First-principles data

formula	symmetry	theory	remark	ΔH_mix relative to HfZr2TiO8 (C222) and HfZr2TiS8 (C222) [meV atom⁻¹]
HfZr2TiS4O4	C2	DFT-PBE	doubtful: it includes the strain energy of another functional's geometry	195.2
HfO7STiZr2	C2	DFT-PBE	doubtful: it includes the strain energy of another functional's geometry	133.2